Computed values

Calculations on Ba2ZnRhO6 [Fm-3m] (at 300 K) with r2SCAN meta-GGA yield a cubic forces at classical thermal displacements percent of harmonic of 20, a four phonon percent of heat carrying phonons scattering of 14 and a tunnelling percent of conductivity of 9.

With r2SCAN meta-GGA, we obtain for CoGa<sub>3</sub> [P4<sub>2</sub>/mnm] (T/K = 300) a cubic forces at classical thermal displacements percent of harmonic of 18, a four phonon percent of heat carrying phonons scattering of 16 and a tunnelling percent of conductivity of 18.

With r2SCAN meta-GGA, we obtain for rhombohedral Mn<sub>5</sub>Al<sub>8</sub> (T/K = 300) a cubic forces at classical thermal displacements percent of harmonic of 16, a four phonon percent of heat carrying phonons scattering of 7 and a tunnelling percent of conductivity of 20.

With r2SCAN meta-GGA, we obtain for InAlP<sub>2</sub> [I-42d] (T/K = 600) a cubic forces at classical thermal displacements percent of harmonic of 23, a four phonon percent of heat carrying phonons scattering of 14 and a tunnelling percent of conductivity of 1.

With r2SCAN+rVV10, we obtain for Cs<sub>2</sub>LiVS<sub>4</sub> [Fddd] (T/K = 300) a cubic forces at classical thermal displacements percent of harmonic of 21, a four phonon percent of heat carrying phonons scattering of 24 and a tunnelling percent of conductivity of 19.

Calculations on cubic spinel Zn2GeO4 [Fd-3m] (at 300 K) with r2SCAN meta-GGA yield a cubic forces at classical thermal displacements percent of harmonic of 16, a four phonon percent of heat carrying phonons scattering of 8 and a tunnelling percent of conductivity of 5.

Calculations on SrGe<sub>2</sub>P<sub>2</sub> [R-3m] (T/K = 600) with r2SCAN+rVV10 yield a cubic forces at classical thermal displacements percent of harmonic of 28, a four phonon percent of heat carrying phonons scattering of 20 and a tunnelling percent of conductivity of 6.

Calculations on MgInAlTe<sub>4</sub> [I-4] (T/K = 600) with r2SCAN+rVV10 yield a cubic forces at classical thermal displacements percent of harmonic of 28, a four phonon percent of heat carrying phonons scattering of 16 and a tunnelling percent of conductivity of 4.

Calculations on La<sub>2</sub>SeSF<sub>2</sub> [P4mm] (T/K = 300) with r2SCAN meta-GGA yield a cubic forces at classical thermal displacements percent of harmonic of 15, a four phonon percent of heat carrying phonons scattering of 5 and a tunnelling percent of conductivity of 5.

With r2SCAN meta-GGA, we obtain for Ba<sub>3</sub>TiSn<sub>2</sub>O<sub>9</sub> [P-3m1] (T/K = 300) a cubic forces at classical thermal displacements percent of harmonic of 15, a four phonon percent of heat carrying phonons scattering of 6 and a tunnelling percent of conductivity of 9.

Calculations on BaFe2O4 [Cmc21] (at 600 K) with r2SCAN+U yield a cubic forces at classical thermal displacements percent of harmonic of 27, a four phonon percent of heat carrying phonons scattering of 15 and a tunnelling percent of conductivity of 35.

With r2SCAN meta-GGA, we obtain for Li<sub>3</sub>AlN<sub>2</sub> [Ia-3] (T/K = 600) a cubic forces at classical thermal displacements percent of harmonic of 22, a four phonon percent of heat carrying phonons scattering of 7 and a tunnelling percent of conductivity of 30.

With r2SCAN meta-GGA, we obtain for La2ScCrS6 [P21/c] (at 600 K) a cubic forces at classical thermal displacements percent of harmonic of 24, a four phonon percent of heat carrying phonons scattering of 11 and a tunnelling percent of conductivity of 24.

With r2SCAN+U, we obtain for CoMnSeO<sub>6</sub> [C2/c] (T/K = 600) a cubic forces at classical thermal displacements percent of harmonic of 17, a four phonon percent of heat carrying phonons scattering of 6 and a tunnelling percent of conductivity of 7.

With r2SCAN+rVV10, we obtain for CsTmCdTe<sub>3</sub> [Cmcm] (T/K = 300) a cubic forces at classical thermal displacements percent of harmonic of 22, a four phonon percent of heat carrying phonons scattering of 13 and a tunnelling percent of conductivity of 7.

With r2SCAN+rVV10, we obtain for AlIrBr6 [C2] (at 300 K) a cubic forces at classical thermal displacements percent of harmonic of 16, a four phonon percent of heat carrying phonons scattering of 7 and a tunnelling percent of conductivity of 1.